DFT results

compound	case	method	remark	result
clean Si(001)-(2×1) under −3.0% biaxial strain	reaction GeH4(g) → GeH3* + H* (dissociative adsorption) at the two atoms of one dimer (bare Si and bare Si), A = 2.22 nm² per surface cell	rev-vdW-DF2//r2SCAN+rVV10	not checked against measurements	adsorption energy of the reactant before it reacts (negative values mean binding) -0.41 eV; reaction energy from separated reactants to product -2.12 eV
hydroxylated α-quartz SiO₂(0001) with 9.7 geminal silanols per nm²	etch step (*O)2Si(OH)2 + FNO(g) → (*O)2SiF(OH) + OH(NO)(g) (FNO replacing OH), surface area of 1.44 nm² per cell	ωB97M-V//r2SCAN+rVV10	not checked against measurements	ΔE_ads before reaction (negative if bound) -0.28 eV; reaction energy from the separated reactants to the separated products -0.23 eV; best-site net reaction energy including product desorption, relative to the separated reactants -0.32 eV; reaction energy before product desorption, relative to the separated reactants -0.58 eV; desorption energy of the product molecule 0.35 eV
Si0.5Ge0.5(100)-(2×1), with one H on each dimer atom	etch step (*Ge)(*GeH)(*Si)SiH + H2O(g) → (*GeH)(*Si)SiH(OH) + *GeH (H2O breaking the Si-Ge back bond), at the Si that starts bonded to H at 1.49, Si at 2.36, Ge at 2.40 and Ge at 2.45 Å, whose 2.40 Å bond breaks, 1.22 nm² cell	HSE06-D3(BJ)//r2SCAN+rVV10	not checked against measurements; one random arrangement of the alloy	ΔE_ads prior to reaction (< 0 when bound) -0.24 eV; product energy relative to the separated reactants 0.19 eV; ΔE_rxn (separated reactants → product, best site found) 0.14 eV
β-Si₃N₄(101̄0) with a mixed termination of 4.5 NH₂ nm⁻² and 4.5 NH nm⁻²	etch step (*N)3Si(NH2) + H2O(g) → (*N)2Si(NH2)(OH) + *NH (H2O breaking the Si-N back bond), simulation cell of 1.32 nm²	HSE06-D3(BJ)//r2SCAN+rVV10 with a CCSD(T) cluster correction	not checked against measurements	ΔE_ads prior to reaction (< 0 when bound) -0.57 eV